Simulation summary

Calculations on Al2Ga3InP6 (space group No. 25) with GFN1-xTB (tight binding) yield an elastic Debye temperature of 379.4 K.
With DFT (PBEsol), we obtain for MgCaAsH (space group No. 129) an elastic Debye temperature of 387.2 K.
Calculations on TiAuAl2 (space group P4/mmm) with HSE06 hybrid DFT yield an elastic Debye temperature of 402.7 K.
With DFT (PBEsol), we obtain for ordered TlGaSTe0.5Se0.5 (space group No. 6) an elastic Debye temperature of 187.1 K.
Calculations on WRu2Ni (space group P4/mmm) with DFT (PBEsol) yield an elastic Debye temperature of 484.5 K.
With DFT (PBEsol), we obtain for PbCs2S2O8 (space group No. 166) an elastic Debye temperature of 191.4 K.
Calculations on NiMo (space group No. 11) with r2SCAN meta-GGA yield an elastic Debye temperature of 431.6 K.
Calculations on ordered ZnSe0.5S0.25Te0.25 (space group No. 121) with MACE-MPA-0+D3(BJ) (machine-learned potential) yield an elastic Debye temperature of 260.4 K.
Calculations on TiMo2TaSi4 (space group Pmm2) with DFT (PBEsol) yield an elastic Debye temperature of 472.7 K.
With SevenNet-l3i5 (machine-learned potential), we obtain for LaMoN3 (space group Pmc21) an elastic Debye temperature of 321.4 K.
Calculations on RbMg4Sb3 (space group R-3m) with DFT (PBEsol) yield an elastic Debye temperature of 237.0 K.
Calculations on NiRuW2 (space group No. 25) with HSE06 hybrid DFT yield an elastic Debye temperature of 349.2 K.